Calculated properties

the reaction MoOCl4(g) + 3 H2(g) → Mo(s) + 4 HCl(g) + H2O(g) was studied in optB88-vdW//rev-vdW-DF2 (remark: this method missed its lab check, putting depositions too far uphill), where its reaction energy (electronic) equals 1.15 eV, its reaction free energy ΔG(T = 200 °C, pi = 1 bar for each gas) equals 0.51 eV, its reaction free energy ΔG(T = 300 °C, pi = 1 bar for each gas) equals 0.33 eV and its reaction free energy ΔG(T = 400 °C, pi = 1 bar for each gas) equals 0.17 eV.

Within r²SCAN+rVV10//rev-vdW-DF2, the reaction Ru(acac)2(CO)2(g) + 19/2 O2(g) → Ru(s) + 6 CO2(g) + 6 CO(g) + 7 H2O(g) (acac: acetylacetonate) (remark: this method missed its lab check, putting depositions too far uphill) is found to have a reaction energy (electronic) of -31.03 eV, a reaction free energy ΔG(T = 200 °C, pi = 1 bar for each gas) of -37.27 eV, a reaction free energy ΔG(T = 300 °C, pi = 1 bar for each gas) of -38.51 eV and a reaction free energy ΔG(T = 400 °C, pi = 1 bar for each gas) of -39.75 eV.

Within optB88-vdW//rev-vdW-DF2, the reaction Ni(dmap)2(g) + 2 SiH4(g) → NiSi2(s) + CH3N(CH3)CH2C(CH3)O(g) + CH3NCH2(g) + 3/2 C2H2(g) + 11/2 H2(g) + H2O(g) (dmap: 1-dimethylamino-2-propoxide) (remark: this method missed its lab check, putting depositions too far uphill) is found to have a reaction energy (electronic) of 4.36 eV, a reaction free energy ΔG(T = 200 °C, pi = 1 bar for each gas) of -1.47 eV, a reaction free energy ΔG(T = 300 °C, pi = 1 bar for each gas) of -2.51 eV and a reaction free energy ΔG(T = 400 °C, pi = 1 bar for each gas) of -3.57 eV.

the reaction Ir(CH2CHCH2)3(g) + 9 (CH3)2NNH2(g) → Ir(s) + 9 CH3NCH2(g) + 9 HCN(g) + 33/2 H2(g) was studied in rev-vdW-DF2 (remark: this method missed its lab check, putting depositions too far uphill), where its reaction energy (electronic) equals 15.57 eV, its reaction free energy ΔG(T = 200 °C, pi = 1 bar for each gas) equals -5.88 eV, its reaction free energy ΔG(T = 300 °C, pi = 1 bar for each gas) equals -9.39 eV and its reaction free energy ΔG(T = 400 °C, pi = 1 bar for each gas) equals -12.95 eV.

the reaction Ru(EtCp)2(g) + Al(CH3)3(g) → RuAl(s) + 2.12 cyclo[C(CHCH3)CHCHCHCH](g) + 7/10 H2(g) + 2.16 CH4(g) was studied in rev-vdW-DF2 (remark: this method missed its lab check, putting depositions too far uphill), where its reaction energy (electronic) equals 0.16 eV, its reaction free energy ΔG(T = 200 °C, pi = 1 bar for each gas) equals -1.94 eV, its reaction free energy ΔG(T = 300 °C, pi = 1 bar for each gas) equals -2.33 eV and its reaction free energy ΔG(T = 400 °C, pi = 1 bar for each gas) equals -2.71 eV.

the reaction Rh(acac)(CO)2(g) + 1/2 BH3(g) → Rh(s) + 1/2 BH2OC(CH3)(CHC(CH3)(O))(g) + 2 CHCOH(g) + 1/2 CO2(g) (acac: acetylacetonate) was studied in RPBE//rev-vdW-DF2 (remark: this method missed its lab check, putting depositions too far uphill), where its reaction energy (electronic) equals 4.21 eV, its reaction free energy ΔG(T = 200 °C, pi = 1 bar for each gas) equals 2.95 eV, its reaction free energy ΔG(T = 300 °C, pi = 1 bar for each gas) equals 2.70 eV and its reaction free energy ΔG(T = 400 °C, pi = 1 bar for each gas) equals 2.46 eV.

the reaction NbBr5(g) + 7 SiH4(g) → NbSi2(s) + 5 SiH3Br(g) + 13/2 H2(g) was studied in optB88-vdW//rev-vdW-DF2 (remark: this method missed its lab check, putting depositions too far uphill), where its reaction energy (electronic) equals -1.41 eV, its reaction free energy ΔG(T = 200 °C, pi = 1 bar for each gas) equals -3.48 eV, its reaction free energy ΔG(T = 300 °C, pi = 1 bar for each gas) equals -3.88 eV and its reaction free energy ΔG(T = 400 °C, pi = 1 bar for each gas) equals -4.29 eV.

Within RPBE//rev-vdW-DF2, the reaction Al(C2H5)3(g) + Rh(CH2CHCH2)(CO)2(g) → RhAl(s) + CH3CHCH2(g) + 3 C2H4(g) + 2 CO(g) + H2(g) (remark: this method missed its lab check, putting depositions too far uphill) is found to have a reaction energy (electronic) of 0.95 eV, a reaction free energy ΔG(T = 200 °C, pi = 1 bar for each gas) of -2.63 eV, a reaction free energy ΔG(T = 300 °C, pi = 1 bar for each gas) of -3.28 eV and a reaction free energy ΔG(T = 400 °C, pi = 1 bar for each gas) of -3.93 eV.

the reaction Sc(MeCp)3(g) + 3 AlH3(N(CH3)3)(g) → Al3Sc(s) + 3 cyclo[C(CH2)CHCHCHCH](g) + 3 N(CH3)3(g) + 6 H2(g) was studied in r²SCAN+rVV10//rev-vdW-DF2 (remark: this method missed its lab check, putting depositions too far uphill), where its reaction energy (electronic) equals 6.20 eV, its reaction free energy ΔG(T = 200 °C, pi = 1 bar for each gas) equals 0.61 eV, its reaction free energy ΔG(T = 300 °C, pi = 1 bar for each gas) equals -0.41 eV and its reaction free energy ΔG(T = 400 °C, pi = 1 bar for each gas) equals -1.44 eV.

Within RPBE//rev-vdW-DF2, the reaction PtF6(g) + 5/2 SiH4(g) → PtSi(s) + 3/2 SiF4(g) + 5 H2(g) (remark: this method missed its lab check, putting depositions too far uphill) is found to have a reaction energy (electronic) of -16.81 eV, a reaction free energy ΔG(T = 200 °C, pi = 1 bar for each gas) of -18.33 eV, a reaction free energy ΔG(T = 300 °C, pi = 1 bar for each gas) of -18.63 eV and a reaction free energy ΔG(T = 400 °C, pi = 1 bar for each gas) of -18.93 eV.

the reaction MoO2Br2(g) + 5 SiH3CH3(g) → MoSi2(s) + SiBr2(g) + 2 SiO(g) + 15/2 H2(g) + 5 CH3(g) was studied in rev-vdW-DF2 (remark: this method missed its lab check, putting depositions too far uphill), where its reaction energy (electronic) equals 12.29 eV, its reaction free energy ΔG(T = 200 °C, pi = 1 bar for each gas) equals 5.62 eV, its reaction free energy ΔG(T = 300 °C, pi = 1 bar for each gas) equals 4.41 eV and its reaction free energy ΔG(T = 400 °C, pi = 1 bar for each gas) equals 3.20 eV.